Simulation summary

When a parallel bilayer of GaS in AbbA AbbA stacking (at -4% biaxial strain, sites lettered from the bottom, anions in capitals) is calculated with r²SCAN+rVV10 (remark: not checked against measurements), the relative energy with respect to AbbA BccB stacking is 53.60 meV per unit cell and the interlayer separation measured between the facing planes of atoms is 3.784 Å.
When a bilayer of GaSe-type GaInS2 (S-Ga-In-S from the bottom) on GaSe in AbbA AbbA stacking (atomic planes listed from the bottom, A/B/C for anions, layers strained to share one in-plane unit cell) is calculated with r²SCAN+rVV10 (remark: not checked against measurements), the relative energy with respect to AbbA BccB stacking is 70.90 meV per unit cell, the interlayer separation measured between the facing planes of atoms is 3.906 Å and the electrostatic potential of the top vacuum region relative to the bottom one is -362.6 mV.